When the metal atom (of those within 4 Å) whose 1s level changes most at interstitial H (charge +1) in amorphous In-Zn-O with In:Zn = 1:3 is calculated with HSE06 ΔSCF on r2SCAN geometries (remark: not checked against measurements; a learned potential made the glass; without the cell's charged background, about 0.2 eV higher per unit of positive charge; some sites include a lasting rearrangement of the glass), the core-level In 3d binding-energy shift (relative to its element's mean in the defect-free film, mean over 6 sites where that is In) is 0.19 eV, the core-level In 3d binding-energy shift (relative to its element's mean in the defect-free film, lowest of 6 sites where that is In) is -0.26 eV, the core-level In 3d binding-energy shift (relative to its element's mean in the defect-free film, highest of 6 sites where that is In) is 0.39 eV, the core-level In 3d binding-energy shift (relative to its element's mean in the defect-free film, mean over the 3 sites where it's bonded to 5 O) is 0.22 eV, the core-level In 3d binding-energy shift (relative to its element's mean in the defect-free film, mean over the 3 sites where it's bonded to 6 O) is 0.17 eV and the core-level Zn 2p binding-energy shift (relative to its element's mean in the defect-free film, mean over 25 sites where that is Zn) is 0.25 eV.

We ran LAK ΔSCF on r2SCAN geometries on an In atom (with a share of the trapped electrons; neighbours O at 2.10, 2.30, 2.30, 2.39 and 2.43 Å; nearest metal In at 2.73 Å; 1.76 Å from the defect) at an O vacancy with one H 2.2 Å away (charge -1; as H on metal; the missing O was bonded to 1 Ga and 2 Zn; the metals nearest to the vacant site are In at 1.6 Å, In at 1.8 Å, Ga at 2.5 Å, Zn at 2.6 Å and Zn at 3.2 Å) in a-InGaZnO (In:Ga:Zn = 2:1:3) (remark: not checked against measurements; a learned potential made the glass; the structure isn't a minimum in HSE06; metals trap two of the electrons, and in HSE06 such forms are almost never as stable as charge +1; includes a lasting rearrangement of the glass; without the cell's charged background, about 0.2 eV higher per unit of positive charge) and found that its core-level In 3d binding-energy shift (relative to its element's mean in the defect-free film) is -0.22 eV.

We ran r2SCAN ΔSCF on an In atom (neighbours O at 2.08, 2.10, 2.11, 2.21 and 2.22 Å; nearest metal In at 3.31 Å; 2.68 Å from the defect) at interstitial H (charge +1; as a hydroxyl; nearest metals In at 2.7 Å, In at 2.7 Å, In at 2.7 Å, In at 3.2 Å and In at 3.8 Å) in In2O3 (amorphous) (remark: not checked against measurements; a learned potential made the glass; the structure isn't a minimum in HSE06; without the cell's charged background, about 0.2 eV higher per unit of positive charge) and found that its core-level In 3d binding-energy shift (relative to its element's mean in the defect-free film) is 0.40 eV.

We ran HSE06 ΔSCF on r2SCAN geometries on an In atom (with a share of the trapped electrons; neighbours O at 2.16, 2.18 and 2.21 Å; nearest metal Zn at 3.06 Å; 2.33 Å from the defect) at an O vacancy holding two H (charge 0; as one H on metal and a hydroxyl; the missing O was bonded to 2 In and 1 Ga; nearest metals Ga at 1.9 Å, In at 2.3 Å, In at 2.5 Å, Zn at 3.2 Å and Zn at 3.8 Å) in a-InGaZnO (In:Ga:Zn = 5:1:6) (remark: not checked against measurements; a learned potential made the glass; it may ionize in a larger cell) and found that its core-level In 3d binding-energy shift (relative to its element's mean in the defect-free film) is -1.14 eV.

When an In atom (with a share of the trapped electrons; neighbours O at 2.10, 2.19, 2.23 and 2.28 Å; nearest metal Ga at 2.62 Å; 4.56 Å from the defect) at interstitial H (charge -1; as a hydroxyl; nearest metals Ga at 2.5 Å, Ga at 2.5 Å, Ga at 2.6 Å, Ga at 2.6 Å and Ga at 3.0 Å) in amorphous In-Ga-O with In:Ga = 1:5 is calculated with HSE06 ΔSCF on r2SCAN geometries (remark: not checked against measurements; a learned potential made the glass; metals trap two of the electrons, and in HSE06 such forms are almost never as stable as charge +1; without the cell's charged background, about 0.2 eV higher per unit of positive charge), the core-level In 3d binding-energy shift (relative to its element's mean in the defect-free film) is -0.83 eV.

We ran HSE06 ΔSCF on an In atom (bonded to 5 O at 2.07 to 2.37 Å and 1 N at 2.29 Å; bonded to the added N; 0.5 Å into the amorphous Al2O3 from the interface) at an O vacancy with added N (charge +5; 1.8 Å into the amorphous Al2O3 from the interface) in a stack of Al2O3 on InGaZnO4 (both amorphous) (remark: atoms' shifts narrowly missed their lab check; one small model of the interface; includes a wider rearrangement of the stack; an unsure alignment; atoms move off their sites; the band offset between the layers probably has the wrong sign) and found that its core-level In 3d binding-energy shift (relative to the mean line inside the amorphous InGaZnO4 without the defect) is 1.39 eV.

When an In atom (bonded to 5 O at 2.07 to 2.46 Å and 1 S at 2.68 Å; bonded to the added S; 0.9 Å into the amorphous HfO2 from the interface) at an O vacancy with added S (charge +6; 2.2 Å into the amorphous HfO2 from the interface) in a stack of HfO2 on In2O3 (both amorphous) is calculated with PBEsol ΔSCF on HSE06 geometries (remark: atoms' shifts narrowly missed their lab check; one small model of the interface; includes a wider rearrangement of the stack; includes this model's interface dipole), the core-level In 3d binding-energy shift (relative to the mean line inside the amorphous In2O3 without the defect) is 0.89 eV, the initial-state part of the In 3d shift (relative to the mean line inside the amorphous In2O3 without the defect) is 0.95 eV and the final-state (screening) part of the In 3d shift (relative to the mean line inside the amorphous In2O3 without the defect) is -0.06 eV.

When an In atom (with a share of the trapped electrons; neighbours O at 2.13, 2.14, 2.37 and 2.54 Å; nearest metal In at 2.88 Å; 3.0 Å from the defect) at interstitial H (charge -1; as a hydroxyl; nearest metals Zn at 2.4 Å, Zn at 2.6 Å, Ga at 2.7 Å, In at 2.7 Å and In at 3.0 Å) in a-InGaZnO (In:Ga:Zn = 3:2:1) is calculated with LAK ΔSCF on r2SCAN geometries (remark: not checked against measurements; a learned potential made the glass; metals trap two of the electrons, and in HSE06 such forms are almost never as stable as charge +1; includes a lasting rearrangement of the glass; without the cell's charged background, about 0.2 eV higher per unit of positive charge), the core-level In 3d binding-energy shift (relative to its element's mean in the defect-free film) is 0.09 eV.

We ran HSE06 ΔSCF on r2SCAN geometries on an In atom (with a share of the trapped electrons; neighbours O at 2.11, 2.17, 2.20 and 2.20 Å; nearest metal Zn at 3.02 Å; 2.08 Å from the defect) at an O vacancy (charge 0; the missing O was bonded to 2 In and 2 Zn; nearest metals Zn at 1.7 Å, In at 2.1 Å, In at 2.1 Å, Zn at 2.7 Å and Zn at 3.3 Å) in amorphous In-Zn oxide (In:Zn = 1:2) (remark: not checked against measurements; a learned potential made the glass; it may ionize in a larger cell) and found that its core-level In 3d binding-energy shift (relative to its element's mean in the defect-free film) is -0.35 eV.

When an In atom (with a share of the trapped electrons; neighbours O at 2.18 and 2.19 Å; nearest metal Zn at 3.06 Å; 3.56 Å from the defect) at interstitial H (charge -1; as a hydroxyl; nearest metals Zn at 2.4 Å, In at 2.5 Å, Zn at 2.6 Å, Zn at 3.0 Å and In at 3.0 Å) in a-InGaZnO (In:Ga:Zn = 2:1:2) is calculated with r2SCAN ΔSCF (remark: not checked against measurements; a learned potential made the glass; it may ionize in a larger cell; metals trap two of the electrons, and in HSE06 such forms are almost never as stable as charge +1; includes a lasting rearrangement of the glass; without the cell's charged background, about 0.2 eV higher per unit of positive charge), the core-level In 3d binding-energy shift (relative to its element's mean in the defect-free film) is -0.54 eV.

When an In atom (with a share of the trapped electrons; neighbours O at 2.18, 2.18, 2.18 and 2.21 Å; nearest metal In at 2.82 Å; 1.88 Å from the defect) at an O vacancy with one H 2.6 Å away (charge -1; as H on metal; the missing O was bonded to 2 In and 1 Ga; the metals nearest to the vacant site are In at 1.4 Å, In at 1.9 Å, Ga at 2.2 Å, In at 3.4 Å and In at 3.4 Å) in amorphous In-Ga-O with In:Ga = 2:1 is calculated with LAK ΔSCF on r2SCAN geometries (remark: not checked against measurements; a learned potential made the glass; metals trap two of the electrons, and in HSE06 such forms are almost never as stable as charge +1; without the cell's charged background, about 0.2 eV higher per unit of positive charge), the core-level In 3d binding-energy shift (relative to its element's mean in the defect-free film) is -0.26 eV.

We ran HSE06 ΔSCF on r2SCAN geometries on an In atom (with a share of the trapped electrons; neighbours O at 2.21, 2.25, 2.26 and 2.28 Å; nearest metal In at 2.83 Å; 1.59 Å from the defect) at an O vacancy with one H 3.5 Å away (charge -1; as H on metal; the missing O was bonded to 3 In and 1 Ga; the metals nearest to the vacant site are In at 1.6 Å, In at 1.8 Å, In at 2.2 Å, Zn at 3.5 Å and Ga at 3.6 Å) in InGaZnO4 (amorphous) (remark: not checked against measurements; a learned potential made the glass; metals trap two of the electrons, and in HSE06 such forms are almost never as stable as charge +1; without the cell's charged background, about 0.2 eV higher per unit of positive charge) and found that its core-level In 3d binding-energy shift (relative to its element's mean in the defect-free film) is -0.14 eV.